Simulation summary

* quartz (SiO$_2$) (P3$_2$21), (F$_{i}$ + C$_{O}$) complex, charge 0, spin 1/2, about C1 symmetry, nucleus: O with 2 Si at 1.61 to 1.62 Å, 2.79 Å from the atom with the most spin: HSE p-orbital spin population in the atom's PAW sphere 0.012 electrons
* m-HfO$_2$, B$_{Hf}$ defect, charge +1, spin 1, about C1 symmetry, nucleus: O with 3 Hf at 2.07 to 2.12 Å, 2.85 Å from the atom with the most spin: HSE (remark: a lower, rearranged state exists) p-orbital spin population in the atom's PAW sphere 0.038 electrons
* alpha-Al$_2$O$_3$ (R$\bar{3}$c), (V$_{Al}$ + C$_{Al}$) complex, charge 0, spin 1, about C1 symmetry, nucleus: O with 4 Al at 1.86 to 2.04 Å, 6.26 Å from the atom with the most spin: HSE (remark: the ground state is unsure) p-orbital spin population in the atom's PAW sphere 0.111 electrons